DFT results

crystal & space group & system & method & remark & result \\
\hline
SnZn2Co2Ge & No. 8 & 2/2 superlattice & DFT (PBEsol) & - & near-Fermi-level density of states (DOS, window half-width ≈ 0.4 eV) 0.600 states/eV per atom \\
Pd2FeMg & No. 47 & - & DFT (PBEsol) & not the ground state & near-Fermi-level density of states (DOS, window half-width ≈ 0.4 eV) 0.728 states/eV per atom; spin polarization near the Fermi level -65.94 %; highest spin magnetic moment among all atomic sites 3.049 μB; μ_orb of the most magnetic element 0.064 μB \\